DFT results

- gaseous RuI2(CO)4, name: tetracarbonyldiiodoruthenium: r2SCAN-D4//ωB97X-D3(BJ) (remark: not checked against measurements) IP_vert 8.24 eV, adiabatic ionization energy (AIE) including structural rearrangement of the cation 8.04 eV, EA (adiabatic, anion made up of loosely associated fragments) 1.78 eV
- strontium- and germanium-codoped wurtzite GaN, with 8.33% and 8.33% of cation sites occupied, respectively, stress-free, Ga40Sr4Ge4N48 SQS supercell, one configuration, monodomain: r2SCAN+rVV10 clamped-ion piezoelectric constant e33 -0.82 C/m², internal-strain contribution to the piezoelectric constant e33 1.62 C/m², clamped-ion elastic modulus C33 413 GPa
- (3-aminopropyl)triethoxysilane adsorbed on Ru(0001), with a quarter layer of O in hcp hollows (2×2), undissociated, 0.57 molecules/nm²: r2SCAN+rVV10 shortest O(adsorbate)-Ru(surface) bond length 2.42 angstrom, shortest N(adsorbate)-Ru(surface) bond length 2.25 angstrom, largest Si-O bond length change upon adsorption 0.038 angstrom, largest C-O bond length change upon adsorption 0.038 angstrom, largest C-N bond length change upon adsorption 0.025 angstrom
- glassy phosphosilicate network of composition Si32P4O74 with 0.125 P atoms per Si, reaction P-O + H2 → P-H + H-O of one molecule with one P-O bond, at one 1.58 Å bond selected for low product energy, attacked P coordinated by 4 O, leaving O by 1 P and 1 Si, P–O–Si angle 147°: rev-vdW-DF2 on r2SCAN+rVV10 geometries (remark: the same calculation in r2SCAN+rVV10 missed its lab check on reaction energies; the glass is a bond-switching model) reaction energy relative to the gas-phase molecule and the pristine glass (negative = exothermic) -0.09 eV
- hydroxylated β-Ga2O3(010) with a terminal-OH coverage of 5.8 per nm² and a bridging-OH coverage of 5.8 per nm², reaction O-H* + O-GaEt2* → (O)2GaEt* + C2H6 (later ligand exchange; following O-H* + GaEt3 → O-GaEt2* + C2H6; the grafted Ga is bonded to one O and one OH of the surface), surface cell area 1.37 nm²: transition-state theory on ωB97M-V//r2SCAN+rVV10 (remark: r2SCAN+rVV10 missed its lab check on barriers) log10 of the rate constant in s⁻¹ at 100 °C 3.4, log10 of the rate constant in s⁻¹ at 200 °C 5.4, log10 of the rate constant in s⁻¹ at 300 °C 6.8, log10 of the rate constant in s⁻¹ at 400 °C 7.8
- gas-phase ion-pair formation e⁻ + SiH(NsBu2) → SiH⁻ + NsBu2⁺ (rearranged) + e⁻: B2GP-PLYP-D3(BJ)//ωB97X-D3(BJ) (remark: not checked against measurements) 0 K thermochemical limit for the reaction 7.33 eV
- Cu ad-cluster of 2 atoms on a freestanding MoS2 sheet one layer thick, lacking one in 16 of its top S atoms, putative global minimum, unreacted with the surface: DFT-PBEsol (remark: the same calculation in r2SCAN+rVV10 missed its lab check; each separated part has a vacancy of its own; a much lower form may have been missed) energy released per atom when isolated adatoms aggregate into the cluster (positive if exothermic) -0.36 eV, ΔE for detaching one adatom to infinite separation on the surface -0.72 eV
- substitution of C3H3NS for H2O in aqueous [Cu(H2O)6]²⁺ to form [Cu(C3H3NS)(H2O)5]²⁺, ligand, in any protonation state: thiazole: LC-ωPBE-D3(BJ)/SMD//B3LYP-D4 with no outer waters (remark: the same calculation in ωB97M-V/SMD missed its lab check; the method's mean absolute error on like measurements is 8.8 log units) log K for binding at 25 °C 4.5
- gas-phase ion-pair formation e⁻ + nPrSH → CH2CH2SH⁺ (rearranged) + CH3⁻ + e⁻, parent molecule: 1-propanethiol: PBE0-D3(BJ)//ωB97X-D3(BJ) (remark: not checked against measurements) 0 K thermochemical limit for the reaction 10.42 eV
- the gas-phase reaction SnH2Br2 → SnHBr2 + H: PBE0-D3(BJ) Sn-H internuclear distance to the outgoing ligand in the undissociated reactant 1.699 angstrom, total Wiberg-Mayer bond order to the leaving ligand 0.90, relaxed force constant of the cleaved bond, before cleavage 228 N/m, net Bader charge on the leaving group in the reactant -0.29 e, electronic dissociation energy to unrelaxed fragments 297 kJ/mol
- Ba-doped antipolar orthorhombic Pbca Hf0.5Zr0.5O2 with 9.38% Ba on the cation sites and 4.69% charge-compensating O vacancies on the O sites, zero stress, one Zr15Hf14Ba3O61 special quasirandom structure (SQS): DFT (LDA) (remark: not checked against measurements; a more distorted form of the stress-free polar phase is lower) E − E_Pca2_1 -13.1 meV per formula unit
- dimethylaluminium chloride adsorbed on Ge(100)-(2×1) terminated by one Cl on each dimer atom, undissociated, 0.78 molecules/nm²: r2SCAN+rVV10 (remark: not checked against measurements; at best metastable, as a reacted form is lower in r2SCAN+rVV10) binding energy relative to ½ (Me2AlCl)2 in the gas phase (negative = more stable than the free molecule) 0.15 eV
- the gas-phase reaction NbI5 + NH3 → NbI4(NH2) + HI: r2SCAN-D4//PBE0-D3(BJ) (remark: not checked against measurements) enthalpy of reaction at 298 K 29.5 kJ/mol
- adsorbed B2 on Al-terminated Al3Ti(110): rev-vdW-DF2 net atoms-in-molecules (AIM) charge of the adsorbate -3.37 e, Δφ on adsorption at 1.4 nm² per adsorbate 0.03 eV, highest-frequency harmonic mode of the adsorbate 847 1/cm
- amorphous mixed oxide of indium, gallium and zinc in the atomic proportions 3:1:2, O atom (bonded to 2 In, 1 Ga and 1 Zn; 3.60 Å from the defect) at an O vacancy (charge 0; the missing O was bonded to 1 In, 1 Ga and 2 Zn; nearest metals Ga at 1.8 Å, Zn at 1.9 Å, Zn at 2.4 Å, In at 2.5 Å and In at 3.4 Å): LAK on r2SCAN geometries (remark: such values missed their lab check; a learned potential made the glass) nuclear quadrupole coupling constant C_Q of ¹⁷O 1.03 MHz
- amorphous In-Zn oxide (In:Zn = 1:3), H atom (of a hydroxyl; nearest O at 0.966 and 2.13 Å; its O has Zn at 1.96 Å (which has 4 O), In at 2.13 Å (6 O)) at interstitial H (charge -1; as a hydroxyl; nearest metals Zn at 2.4 Å, In at 2.5 Å, Zn at 2.6 Å, In at 2.6 Å and Zn at 2.8 Å): HSE06 on r2SCAN geometries (remark: such values missed their lab check, which had only other elements; a learned potential made the glass; metals trap two of the electrons, and in HSE06 such forms are almost never as stable as charge +1; includes a lasting rearrangement of the glass) NQCC C_Q for ²H 0.296 MHz, asymmetry ηQ of the quadrupole coupling tensor 0.06